Computed values

According to GGA-PBE, LaAsTe₃ [P2₁/m, #11] has a first-shell ⟨d⟩ at the Te site of 2.650 Å.
At the rev-vdW-DF2 level, FePTe₃ [C2/m, #12] shows a first-shell ⟨d⟩ at the Te site of 2.553 Å.